First-principles data

We ran HSE06 on V_O in amorphous In-Zn-O (In:Zn = 1:1 at. ratio) (mean over 3 sites with 2 In + 1 Zn around the O site) (remark: a learned potential made the glass; probably too shallow; leaves out levels buried in the valence band; some of its traps are shallow in r2SCAN, and may ionise in a larger cell) and found that its Ed − EC (filled KS defect level), q = 0 is -1.09 eV.
We ran binary-encounter-Bethe (BEB) theory on Hartree-Fock orbitals with an ωB97M-V threshold on gaseous SnH3(OMe) (name: trihydrido(methoxo)tin) (remark: not checked against measurements) and found that its electron collisional ionisation rate coefficient in a Maxwellian plasma with kT_e = 2 eV is 1.9e-16 m³/s, its electron collisional ionisation rate coefficient in a Maxwellian plasma with kT_e = 3 eV is 1.7e-15 m³/s, its electron collisional ionisation rate coefficient in a Maxwellian plasma with kT_e = 5 eV is 1.2e-14 m³/s and its electron collisional ionisation rate coefficient in a Maxwellian plasma with kT_e = 10 eV is 6.4e-14 m³/s.
When one F atom on free-standing monolayer h-BN with a four-atom hole (one N and its three neighbours) whose 6 rim atoms are replaced by O is calculated with transition-state theory on r2SCAN+rVV10 (remark: not checked against measurements; rough, by a factor of ten or more; no tunnelling), the log₁₀(k/s⁻¹) for through-sheet barrier crossing from the landing site at 25 °C is -14.9, the log10 of the prefactor for crossing the barrier through the sheet in s⁻¹ (from where it lands, 25 °C) is 13.8, the log₁₀(k/s⁻¹) for through-sheet barrier crossing from the landing site at 400 °C is 0.9 and the log10 of the prefactor for crossing the barrier through the sheet in s⁻¹ (from where it lands, 400 °C) is 13.7.
When an O atom (bonded to 1 In and 2 Ga at 1.82 to 2.09 Å) (the lower in coupling of 2 such) in amorphous InGaZnO4 with a low mass density of 4.75 g cm⁻³ (defect-free, quenched sample 3) is calculated with HSE06 on r2SCAN geometries (remark: such values missed their lab check; a learned potential made the glass), the ¹⁷O NMR quadrupolar coupling parameter C_Q is 3.97 MHz.
We ran collision theory for hard spheres 5 Å across on the abstraction reaction TaCl5 + SiH3 → TaCl4 + SiH3Cl in the gas phase (remark: not checked against measurements; no saddle was found, and the real rate may be far lower) and found that its upper bound on log10(k∞/cm³ molecule⁻¹ s⁻¹) at 100 °C is -9.4, its upper bound on log10(k∞/cm³ molecule⁻¹ s⁻¹) at 200 °C is -9.3, its upper bound on log10(k∞/cm³ molecule⁻¹ s⁻¹) at 300 °C is -9.3 and its upper bound on log10(k∞/cm³ molecule⁻¹ s⁻¹) at 400 °C is -9.3.
When Bi_Se point defect in suspended monolayer 2H-MoSe2 is calculated with HSE06 (remark: a lower bound, as the guest's own compounds aren't counted; not checked against measurements), the zero-charge defect formation energy, molybdenum-rich growth conditions, solid Bi as reference phase is 1.18 eV and the zero-charge defect formation energy, selenium-rich growth conditions, solid Bi as reference phase is 2.33 eV.
When C on Al's site in alpha-Al2O3 [R-3c] (charge -1, atom: Al with 6 O at 1.87 to 2.18 Å and 1 C at 2.10 Å, 2.1 Å from the defect) is calculated with HSE06 ΔSCF on r2SCAN geometries (remark: such values missed their lab check, which had only other elements), the Al 2p XPS chemical shift relative to the defect-free host is -0.38 eV.
When Lu5Pt3 [P63/mcm] (r2SCAN structure) is calculated with r2SCAN, the ballistic conductance per unit area across the (0001) plane is 0.515 ×10¹⁵ S/m², the ballistic conductance per unit area across the (10-10) plane is 0.335 ×10¹⁵ S/m², the ballistic conductance per unit area across the (11-20) plane is 0.337 ×10¹⁵ S/m² and the ballistic conductance per unit area across the (10-11) plane is 0.455 ×10¹⁵ S/m².
We ran transition-state theory on r2SCAN+rVV10 on the reaction [C4H10O3P]H* + Ru(EtCp)(dmpd) → [C4H10O3P]Ru(EtCp)* + Hdmpd (Ru(EtCp)(dmpd) = (2,4-dimethylpentadienyl)(ethylcyclopentadienyl)ruthenium) at a full inhibitor layer of butylphosphonic acid (bound by BuPO3H2 → PC4H10O3* + ½ H2; 5.7 per nm²) on clean (0001) surface of ruthenium (1.57 nm² cell, gas at 10 Pa) (remark: not checked against measurements; from a constrained structure, not a true saddle; the reference layer relaxed to a lower form; with estimated vibrations) and found that its kB T² d ln k/dT for the reaction from the adsorbed state at 250 °C is 7.06 eV, its log10 of the attempt frequency for reaction from the adsorbed state in s⁻¹ at 250 °C is 14.0, its log k (base 10, k in s⁻¹) for the surface reaction from the adsorbed state at 250 °C is -54.0 and its log10 of the fraction of impinging molecules that react at 250 °C is -68.2.
When (cyclopentadienyl)tris(dimethylamido)hafnium adsorbed on a full inhibitor layer of butyl(dimethylamino)dimethylsilane (bound by SiMe2(nBu)(NMe2) + H* → SiC6H15* + C2H7N; 2.5 per nm²), less one molecule per cell, on amorphous HfO2 with 6.7 OH per nm² (1.19 nm² cell) is calculated with transition-state theory on r2SCAN+rVV10 (remark: not checked against measurements; one patch of a glass that a learned potential made; with estimated vibrations), the Arrhenius parameter Ea of molecular desorption at 250 °C is 0.84 eV, the log10 of the desorption prefactor of the molecularly adsorbed species in s⁻¹ at 250 °C is 19.1, the base-10 logarithm of the rate constant for desorption of the intact molecule in s⁻¹ at 150 °C is 9.0, the base-10 logarithm of the rate constant for desorption of the intact molecule in s⁻¹ at 250 °C is 11.0 and the base-10 logarithm of the rate constant for desorption of the intact molecule in s⁻¹ at 350 °C is 12.3.
When the reaction [C2H5O]* + Hf(NMe2)4 → NMe2* + [C2H5O]Hf(NMe2)3 (Hf(NMe2)4 = tetrakis(dimethylamido)hafnium) at a full inhibitor layer of ethanol (bound by EtOH + OH* → C2H5O* + H2O; 3.4 per nm²) on amorphous MoO3 with an OH density of 4.1 nm⁻², as a model of native Mo oxide (1.46 nm² cell, gas at 10 Pa) is calculated with transition-state theory on r2SCAN+rVV10 (remark: not checked against measurements; from a constrained structure, not a true saddle; one patch of a glass that a learned potential made; with estimated vibrations), the log10 of net reaction events per site per second at 150 °C, disregarding competing reactions is 4.1, the log10 of net reaction events per site per second at 250 °C, disregarding competing reactions is 4.1 and the log10 of net reaction events per site per second at 350 °C, disregarding competing reactions is 4.0.
When the gas-phase reaction Ca(iPr-amd)2 + H2O → Ca(OH)(iPr-amd) + HiPr-amd (iPr-amd: N,N'-diisopropylacetamidinato) is calculated with transition-state theory on ωB97M(2)//PBE0-D3(BJ) (remark: not checked against measurements; the saddle lies below the separated products; the reactants first form a complex; the barrier from the reactants' complex may be much higher), the base-10 logarithm of the per-molecule reaction rate in s⁻¹ at 200 °C and p(co-reactant) = 100 Pa is 4.7, the base-10 logarithm of the per-molecule reaction rate in s⁻¹ at 300 °C and p(co-reactant) = 100 Pa is 5.6 and the base-10 logarithm of the per-molecule reaction rate in s⁻¹ at 400 °C and p(co-reactant) = 100 Pa is 6.2.
We ran r2SCAN on an In atom (neighbours O at 2.04, 2.10, 2.13 and 2.25 Å; nearest metal Ga at 3.07 Å; 2.04 Å from the defect) at an O vacancy (charge +1; the missing O was bonded to 2 In, 1 Ga and 1 Zn; nearest metals In at 2.0 Å, In at 2.0 Å, Ga at 2.2 Å, Zn at 2.5 Å and Zn at 3.6 Å) in non-crystalline In–Ga–Zn oxide with [In]:[Ga]:[Zn] = 1:3:2 (remark: a learned potential made the glass; this form is never the stable one in HSE06) and found that its site-projected s spin magnetisation (PAW sphere) is 0.034 electrons, its p-electron spin moment of the atom within its PAW sphere is 0.025 electrons and its atomic d spin population ρd within the PAW radius is 0.005 electrons.
We ran HSE06 on P on Te's site in 2H-MoTe2 [P63/mmc] (remark: may be too deep; not checked against measurements) and found that its (-/0) CTL above the VBM is 0.44 eV and its (-/0) CTL below the CBM is 0.77 eV.
When an unsupported 1.42-nm-thick nanosheet with (110) faces, made of NiAl (nickel monoaluminide) [Pm-3m, cubic] (7 atomic layers, 300 K, current along [001]) is calculated with PBEsol on rescaled r2SCAN geometries (remark: not checked against measurements), the ballistic Landauer conductance per width is 18.0 G₀/nm, the conductance per unit cross-section in the ballistic limit is 0.985 ×10¹⁵ S/m², the ratio of ballistic conductance per cross-sectional area to that of the bulk is 0.990 and the fraction of bulk conductivity at the same constant scattering time is 0.798.
When polar orthorhombic ZrO2 (Pca2₁) with N on 3.12% of anion sites, charge-compensated by vacancies on 1.56% of O sites ((111) film at +2% biaxial strain, Zr32O61N2 cell) is calculated with r2SCAN+rVV10 (remark: not checked against measurements), the orientationally averaged static dielectric constant, clamped cell is 27.5, the through-thickness static dielectric constant at fixed strain is 27.1, the mean high-frequency relative permittivity is 5.13, the long-axis (a) static dielectric constant, strain-clamped is 22.6, the κ along b (static, fixed strain) is 28.9 and the clamped static relative permittivity along the polar axis c is 31.0.
When the Al-substituted (Rh site) asymmetric 52.2° Σ75 (3 -4 0)/(2 -11 10) boundary in RhAl (CsCl type) (lowest arrangement found, 6.01 antisite atoms per nm²) is calculated with PBEsol (remark: not checked against measurements), the segregation energy averaged over the antisite atoms (from a substitutional site in bulk RhAl, negative = favourable) is -1.85 eV.
We ran RPBE//rev-vdW-DF2 on the reaction Ir(MeCp)(chd)* + O* → Ir(cyclo[C(CH2)CHCHCHCH])(chd)* + OH* on Ir(111) precovered with 5.0 O per nm² (1.61 nm² cell, chd: 1,3-cyclohexadiene) (remark: the clean surface's cell may differ in width) and found that its ΔEa,app (covered − clean), with gas-phase reference states is 0.57 eV.
When a C atom (in C7H12HfNS; bonded to 3 H and N; one of 2 alike) of the adsorbed product of the step O-Hf(C5H5)(NMe2)2* + H2S → O-Hf(C5H5)(NMe2)(SH)* + HNMe2 (earlier: HfCp(NMe2)3 binds at O-H and loses NMe2 as HNMe2) on (101) surface of α-cristobalite SiO2 with a single-silanol density of 4.9 nm⁻² (coverage 0.61 per nm²) is calculated with HSE06 ΔSCF on r2SCAN+rVV10 geometries (remark: its lab check passed, but had no case like this; the product may have lower forms), the C 1s binding energy (referenced to the vacuum level of the adsorbate-free surface, calibrated to one measured line) is 291.05 eV.
We ran r2SCAN-D4//ωB97X-D3(BJ) on the gas-phase dissociative ionization e⁻ + Ti(NMe2)(OH) → Ti(OH) + NMe2⁺ + 2 e⁻ (remark: not checked against measurements; a ground state's spin is unsure; the ion is taken intact, though it has a lower isomer) and found that its thermodynamic threshold energy at 0 K is 12.15 eV.
When a Si atom (bonded to 4 N at 1.74 to 1.91 Å; 4.0 Å from the defect's centre; 2.2 Å into the amorphous Si3N4 from the interface at the Ga face (0001) of GaN) at a Ga dangling bond (backed by three N) (charge +1; 1.1 Å into the GaN from the interface at the Ga face (0001) of GaN) in a stack of Si3N4/GaN stack with interfaces on the polar GaN faces is calculated with r2SCAN ΔSCF on HSE06 geometries (remark: atoms' shifts narrowly missed their lab check; one small model of the interface; the frozen core made Si's shifts 12% too large in test molecules), the Si 2p XPS peak shift toward higher binding energy from the average position inside the amorphous Si3N4 before the defect is introduced is 0.87 eV.
When N absorbed interstitially just under the Si-terminated NiSi2(111) surface (2.0 N atoms/nm², most stable site up to 2.58 Å deep) is calculated with rev-vdW-DF2 (remark: a whole plane shifted sideways, so it may depend on the slab's size), the greatest distance moved by a host atom is 0.65 angstrom and the deformation energy E_def of the host lattice is 1.74 eV.
We ran r2SCAN+rVV10 on a single Ta adatom on clean Si(100)-p(2×2) with buckled dimers (remark: this method missed its lab check on metal adatoms) and found that its adsorption energy relative to the free atom (negative = bound) is -6.796 eV.
When the reaction Si-H + NH3 → Si-NH2 + H2 of one molecule with one Si-H bond in hydrogenated amorphous silicon carbonitride (SiCN:H) with 39% H (modelled as Si36N22C28H54) (at one 1.49 Å bond picked as typical, with the attacked Si bonded to 1 H and 3 C, and the leaving H to 1 Si, in the product) is calculated with r2SCAN+rVV10 (remark: the glass is a bond-switching model), the interatomic distance from the attacked Si center to the N of the reacting molecule is 1.73 angstrom.